## Y₄Ba₄Sb₃As (Amm2)
MACE-MPA-0 (machine-learned potential) results
highest zone-centre vibration of the computed cell: 136.3 cm⁻¹
energy of mixing from BaYAs and BaYSb in the I4/mmm structure: 3.418 meV/atom

## Ga₂Pd₃Mg₃ (Cmcm), (010) facet, 9.9 Å film
DFT (PBEsol) results
work function: 4.14 eV

## MgRh2Si (P4/mmm)
mBEEF results
density of states within about 0.4 eV of the Fermi level: 0.341 states/eV per atom

## Cu₆CaAs₂ (P4/mmm), neutral copper-on-arsenic antisite, 36-atom cell, from the pure elements
hybrid DFT (HSE06) results
remark: doubtful: it includes the strain energy of another functional's geometry
formation energy: 0.74 eV

## Al₇P₃As₄ (R3m), substitutional germanium on the aluminum site (site 2 of 7), 1 in 21
PET-OMat-S (machine-learned potential) results
substitution energy: 1.62 eV

## TcRb₂Br₂I₄ (C2/m), (001) facet, 18.9 Å film
CHGNet 0.3.0 (machine-learned potential) results
remark: doubtful: a label or description may not fit the structure that was computed
surface energy: 0.02 J/m2

## Cu₂LaGeSi (I4mm)
DFT (r2SCAN) results
lattice constant a: 4.188 Å
lattice constant c: 10.00 Å

## wurtz-stannite FeCu₂SiS₄, substitutional indium on the silicon site, 1 in 4
DFT (PBEsol) results
remark: doubtful: the moment doesn't fit the electron count, so bands are partly filled on this k-mesh
net spin moment of the cell: 16.82 μB
largest spin moment on one atom: 3.098 μB

## Zr2N (I41/amd), As substituting for N, 1 in 10
DFT (r2SCAN) results
density of states within about 0.4 eV of the Fermi level: 0.439 states/eV per atom

## SnRb₂Br₂Cl₄ (I4/mmm)
rev-vdW-DF2 results
remark: doubtful
hole mass (harmonic mean over directions): 1.230 m_e

## SrLa2Sn2 (P4/mbm), (100) surface, 13.5 Å film
SG4 results
density of states within about 0.2 eV of the Fermi level: 0.847 states/eV per atom

## AlPSiS (P3m1), nanosheet, 2 layers
rVV10 results
hole mass (harmonic mean over directions): 3.895 m_e

## CrCuSr₂O₃S (P4/nmm), (100) facet, 9.7 Å film
hybrid DFT (HSE06) results
largest spin moment on one atom: 2.510 μB

## VFeIrRh (I-4m2), Mo substituting for Fe, 1 in 8
DFT (PBEsol) results
remark: doubtful
lattice constant a: 3.796 Å
lattice constant c: 7.219 Å
mean distance from the doped site to its 12 nearest neighbours: 2.676 Å
change in volume per atom: 1.082 %

## Sn₈AgPd₂ (C2/m)
TM results
density of states within about 0.4 eV of the Fermi level: 0.436 states/eV per atom

## Al₄NiCo₅Ta₂ (I4/mmm)
DFT (LDA) results
remark: doubtful: it includes the strain energy of another functional's geometry
energy of mixing from TaCo3Al2 and TaNi3Al2 in the P4/mmm structure: 0.222 meV/atom

## IrKF₆ (R-3m), (11-20) facet, 11.4 Å film
hybrid DFT (HSE06) results
magnetic moment: 0.25 μB/atom

## Cu₂MgSiSe₄ (Pmn2₁), substitutional mercury on the copper site, 1 in 8
hybrid DFT (HSE06) results
calculated gap between filled and empty levels: 0.000 eV

## Pd₆La₂B (R-3m), (0001) facet, 10.3 Å film
hybrid DFT (HSE06) results
remark: doubtful
work function: 3.86 eV

## Y2Sc3 (I4/mmm)
DFT (PBEsol) results
lattice constant a: 3.362 Å
lattice constant c: 23.34 Å

## WMoCrC3 (P-6), Ni substituting for Cr, 1 in 6
PBEsol+DMFT results
largest lasting moment of a d shell in the paramagnet: 0.184 μB
largest instantaneous moment of a d shell: 1.871 μB

## GeBiGaTe₄ (R3m), nanosheet, 1 layer
rev-vdW-DF2 results
formation energy: -0.10 eV/atom

## AuNb₂Ta₃ (P4/mmm)
DFT (PBEsol) results
density of states within about 0.4 eV of the Fermi level: 0.953 states/eV per atom

## SrAg2GeSi (I4mm), (100) surface, 8.7 Å film
DFT (LDA) results
density of states within about 0.2 eV of the Fermi level: 0.362 states/eV per atom